Simulation summary

Task: estimate the MACE-MPA-0 (machine-learned potential) result for Pb₃HfZr₂O₉ (Cmmm, #65).
Answer: volume 15 Å³ per atom

Task: estimate the r²SCAN result for PtTe (R3̄m, #166) (remark: doubtful: it includes the strain energy of another functional's geometry).
Answer: energy of formation -0.4 eV per atom

Task: estimate the GW (G₀W₀@PBEsol) result for Cs₃Bi (tricesium bismuthide) (Fm3̄m, #225) (cell parameters taken from Cs₃Sb).
Answer: theoretical smallest direct gap 1.349 eV

Q: What does GGA-PBE give for Fe₂Co₃Au₃ (Pmmm, #47)?
A: The net moment is 1.4 μB per atom.